At the hybrid DFT (HSE06) level, the (100) surface of YIrZn [Cmcm] (4.1 Å film) (remark: doubtful) shows a work function φ of 3.20 eV. At the PET-OMat-S (machine-learned potential) level, a neutral Cu vacancy (site 1 of 3) in Mg4IrCu3 [P4/mmm] (32-atom cell, from the pure elements) shows an energy of formation of 0.43 eV.